Simulation summary

Within SevenNet-l3i5 (machine-learned potential), MgZn2Se3 in Cmc2_1, no. 36 is found to have a Voigt–Reuss–Hill shear modulus of 17.97 GPa, a Hill Young's modulus EH of 48.31 GPa, a ν_VRH of 0.344, a longitudinal wave velocity of the polycrystalline aggregate of 4.162 km s⁻¹, an aggregate shear-wave velocity VS of 2.028 km s⁻¹ and a Debye temperature from elastic constants of 232.5 K.

MgTiRhAl in F-43m, no. 216 was studied in PET-OMAD-S+D3(BJ) (machine-learned potential), where its Voigt–Reuss–Hill shear modulus equals 62.00 GPa, its Hill Young's modulus EH equals 162.3 GPa, its elastic modulus C11 equals 182.1 GPa, its elastic modulus C12 equals 121.5 GPa, its elastic modulus C44 equals 99.74 GPa and its ν_VRH equals 0.309.

Within MACE-MPA-0 (machine-learned potential), Cu3C in P6_322, no. 182 is found to have a Voigt–Reuss–Hill shear modulus of 35.55 GPa, a Hill Young's modulus EH of 97.42 GPa, an elastic modulus C11 of 174.9 GPa, an elastic modulus C12 of 111.1 GPa, an elastic modulus C13 of 101.9 GPa and an elastic modulus C33 of 150.6 GPa.

Within PBEsol, ScSeO3Cl in P2_1/m, no. 11 is found to have a Voigt–Reuss–Hill shear modulus of 26.20 GPa, a Hill Young's modulus EH of 68.52 GPa, a largest normal-mode wavenumber at the simulation cell's Brillouin-zone center of 852.7 cm-1, a ν_VRH of 0.308, a longitudinal wave velocity of the polycrystalline aggregate of 5.312 km s⁻¹ and an aggregate shear-wave velocity VS of 2.799 km s⁻¹.

CuGa3Sb2Se2 in P-4m2 was studied in PET-OMat-S (machine-learned potential), where its Voigt–Reuss–Hill shear modulus equals 26.30 GPa, its Hill Young's modulus EH equals 67.16 GPa, its elastic modulus C11 equals 95.22 GPa, its elastic modulus C12 equals 20.25 GPa, its elastic modulus C13 equals 38.30 GPa and its elastic modulus C33 equals 68.03 GPa.

Within CHGNet 0.3.0 (machine-learned potential), HfNbSi2O7 in C2, no. 5 (remark: doubtful: it relaxed to a cell whose proportions differ from the given one's by over 8%) is found to have a Voigt–Reuss–Hill shear modulus of 30.54 GPa, a Hill Young's modulus EH of 84.29 GPa, a ν_VRH of 0.380, a longitudinal wave velocity of the polycrystalline aggregate of 5.383 km s⁻¹, an aggregate shear-wave velocity VS of 2.367 km s⁻¹ and a Debye temperature from elastic constants of 345.8 K.

Within PBEsol, In3AlSb2As2 in Pmm2 is found to have a Voigt–Reuss–Hill shear modulus of 24.61 GPa, a Hill Young's modulus EH of 63.61 GPa, a largest normal-mode wavenumber at the simulation cell's Brillouin-zone center of 317.1 cm-1, a mixing enthalpy with respect to Pmm2 In3AlAs4 and Pmm2 In3AlSb4 of 22.22 meV atom⁻¹, a ν_VRH of 0.292 and an empirically predicted hardness HV of 3.716 GPa.

Within PET-MAD-S 1.6 (machine-learned potential), Hf2GaBi3 in P-4m2, no. 115 is found to have a Voigt–Reuss–Hill shear modulus of 40.68 GPa, a Hill Young's modulus EH of 104.1 GPa, an elastic modulus C11 of 112.5 GPa, an elastic modulus C12 of 65.03 GPa, an elastic modulus C13 of 52.35 GPa and an elastic modulus C33 of 143.3 GPa.